First-principles data

* Rh2NdP2 (P4/nmm, #129): mBEEF (remark: doubtful: the cell isn't fully relaxed) formation energy -1.13 eV per atom
* Bi2TiHf3P2 (P3m1, #156): r²SCAN+SOC formation energy -0.89 eV per atom
* PtPdZr2Ge2 (Pmc2_1, #26): PBEsol formation energy -1.03 eV per atom
* PdCs2TeO6 (P-3m1, #164): vdW-DF2 (remark: doubtful: it includes the strain energy of another functional's geometry) formation energy -1.22 eV per atom
* alpha-quartz GeO2 (P3_121, #152): OFR2 formation energy -1.63 eV per atom; vs observed: formation enthalpy = -551 kJ/mol (hexagonal, 298 K)
* HgAg2GeTe4 (I-42m, #121): PBEsol formation energy -0.06 eV per atom
* Mg2MoWN4 (C2/m): OFR2 (remark: doubtful: it includes the strain energy of another functional's geometry) formation energy -1.12 eV per atom
* La3RhIn3Sn2 (P-62m): PBEsol formation energy -0.74 eV per atom